Calculated properties

one F atom on a suspended h-BN monolayer with a six-atom vacancy formed by removing one ring; HSE06-D3(BJ) on r²SCAN+rVV10 geometries (remark: r2SCAN+rVV10 missed the one such barrier measured; the top is no saddle, but the path's highest minimum; partly strain, at r2SCAN+rVV10's lattice constant); energy relative to the free atom (at the transition state for passing through): -5.17 eV; energy relative to ½ F2 (at the transition state for passing through): -4.41 eV; energy relative to an adatom on the pristine sheet (at the transition state for passing through): -4.08 eV
one gallium atom on an unsupported 1T-ZrS$_2$ monolayer with two sulfur vacancies, one on each side, at the closest possible distance; rev-vdW-DF2 on r²SCAN+rVV10 geometries (remark: the same calculation in r2SCAN+rVV10 missed its lab check; may not be converged; the empty opening is metastable); energy relative to the free atom (at the transition state for passing through): -1.67 eV; energy relative to an adatom on the pristine sheet (at the transition state for passing through): 0.86 eV
unsupported defect-free monolayer hexagonal BN carrying a single silicon atom; HSE06-D3(BJ) on r²SCAN+rVV10 geometries (remark: r2SCAN+rVV10 missed the one such barrier measured; bonds of the sheet break open; partly strain, at r2SCAN+rVV10's lattice constant); energy relative to the free atom (at the transition state for passing through): 4.94 eV
one Cl atom on free-standing graphene with a divacancy whose 4 rim atoms are replaced by N and O in turn; r²SCAN+rVV10 (remark: r2SCAN+rVV10 missed the one such barrier measured; bonds of the sheet break open); energy relative to the free atom (at the transition state for passing through): 1.37 eV; energy relative to ½ Cl2 (at the transition state for passing through): 2.66 eV; energy relative to an adatom on the pristine sheet (at the transition state for passing through): 2.25 eV
1H-MoS$_2$ monolayer (free-standing) with one upper-face S replaced by O, plus one Cl atom; r²SCAN+rVV10 (remark: r2SCAN+rVV10 missed the one such barrier measured; bonds of the sheet break open; new bonds form within the sheet); energy relative to the free atom (at the transition state for passing through): 6.43 eV; energy relative to ½ Cl2 (at the transition state for passing through): 7.72 eV; energy relative to an adatom on the pristine sheet (at the transition state for passing through): 7.25 eV
single Cr atom on freestanding 1T-ZrS$_2$ monolayer with one S vacancy in the top S layer; r²SCAN+rVV10 (remark: this method missed its lab check); energy relative to the free atom (at the transition state for passing through): -0.67 eV; energy relative to bulk Cr (at the transition state for passing through): 3.08 eV; energy relative to an adatom on the pristine sheet (at its deepest site): -0.03 eV; energy relative to an adatom on the pristine sheet (at the transition state for passing through): 2.10 eV
atomic phosphorus (one atom) on free-standing pristine ML 1H-WSe$_2$; RPBE-D3(0) on r²SCAN+rVV10 geometries (remark: r2SCAN+rVV10 missed the one such barrier measured; bonds of the sheet break open; partly strain, at r2SCAN+rVV10's lattice constant); energy relative to the free atom (at the transition state for passing through): 1.37 eV
one Zr atom on free-standing monolayer 1H-MoSe2 with two neighbouring empty Se columns; HSE06+rVV10 on r²SCAN+rVV10 geometries (remark: the same calculation in r2SCAN+rVV10 missed its lab check); energy relative to the free atom (at the transition state for passing through): -6.54 eV; energy relative to an adatom on the pristine sheet (at the transition state for passing through): -3.96 eV
single Y atom on freestanding h-BN monolayer with a 21.8° tilt grain boundary of pentagon-heptagon (5-7) pairs containing N-N bonds; RPBE on r²SCAN+rVV10 geometries (remark: the same calculation in r2SCAN+rVV10 missed its lab check; the highest hop lies on one face, not in the crossing); energy relative to the free atom (at the transition state for passing through): 0.55 eV; energy relative to an adatom on the pristine sheet (at the transition state for passing through): 0.49 eV
atomic boron (one atom) on free-standing pristine ML 1H-WS$_2$; RPBE-D3(0) on r²SCAN+rVV10 geometries (remark: r2SCAN+rVV10 missed the one such barrier measured; bonds of the sheet break open; partly strain, at r2SCAN+rVV10's lattice constant); energy relative to the free atom (at the transition state for passing through): -1.46 eV
free-standing monolayer h-BN with a Stone-Wales defect and one adsorbed Sc atom; RPBE on r²SCAN+rVV10 geometries (remark: the same calculation in r2SCAN+rVV10 missed its lab check; the highest hop lies on one face, not in the crossing); energy relative to the free atom (at the transition state for passing through): -0.49 eV; energy relative to an adatom on the pristine sheet (at the transition state for passing through): -0.55 eV
one Re atom on suspended single-layer 1H-MoTe$_2$ with two vertically aligned Te vacancies, one per face; RPBE on r²SCAN+rVV10 geometries (remark: the same calculation in r2SCAN+rVV10 missed its lab check; the path didn't fully converge; may not be converged); energy relative to the free atom (at the transition state for passing through): -4.32 eV; energy relative to an adatom on the pristine sheet (at the transition state for passing through): -3.58 eV
single Cd atom on freestanding pristine monolayer PtS$_2$ in the 1T phase; RPBE on r²SCAN+rVV10 geometries (remark: the same calculation in r2SCAN+rVV10 missed its lab check; may not be converged; the highest hop lies on one face, not in the crossing); energy relative to the free atom (at the transition state for passing through): 3.22 eV
Re adatom on free-standing 1H-MoSe$_2$ monolayer with a MoSe_6 vacancy, one Mo removed with all six nearest Se; rev-vdW-DF2 on r²SCAN+rVV10 geometries (remark: the same calculation in r2SCAN+rVV10 missed its lab check; includes a lasting relaxation of the sheet; the empty opening is metastable); energy relative to the free atom (at the transition state for passing through): -7.07 eV; energy relative to an adatom on the pristine sheet (at the transition state for passing through): -5.66 eV
one Cl atom on a suspended h-BN monolayer with a six-atom vacancy formed by removing one ring; r²SCAN+rVV10 (remark: not checked against measurements; roughly relaxed, and needn't be a minimum or a saddle); energy relative to the free atom (held at the neck of the widest channel): -2.07 eV
1H-MoS$_2$ monolayer (free-standing) with one upper-face S replaced by O, plus one B atom; r²SCAN+rVV10 (remark: r2SCAN+rVV10 missed the one such barrier measured; bonds of the sheet break open); energy relative to the free atom (at the transition state for passing through): -1.59 eV; energy relative to an adatom on the pristine sheet (at the transition state for passing through): 1.21 eV
single titanium adatom on suspended monolayer MoSe$_2$ (1H polytype) without defects; r²SCAN+rVV10 (remark: this method missed its lab check; the saddle is unconfirmed; the highest hop lies on one face, not in the crossing); energy relative to the free atom (at the transition state for passing through): -1.41 eV
one Ta atom on suspended single-layer 1H-MoSe$_2$ with two adjacent Se2 double vacancies, each an empty column; rev-vdW-DF2 on r²SCAN+rVV10 geometries (remark: the same calculation in r2SCAN+rVV10 missed its lab check); energy relative to the free atom (at the transition state for passing through): -6.83 eV; energy relative to an adatom on the pristine sheet (at the transition state for passing through): -4.49 eV
one Pb atom on free-standing monolayer 1T-HfSe2 with one Se vacancy in the upper face; RPBE on r²SCAN+rVV10 geometries (remark: the same calculation in r2SCAN+rVV10 missed its lab check; may not be converged); energy relative to the free atom (at the transition state for passing through): 1.50 eV; energy relative to an adatom on the pristine sheet (at the transition state for passing through): 3.04 eV
one C atom on free-standing pristine monolayer 1H-WS2; r²SCAN+rVV10 (remark: r2SCAN+rVV10 missed the one such barrier measured; the top is a crossing of two spin states, not a saddle); energy relative to the free atom (at the transition state for passing through): -0.78 eV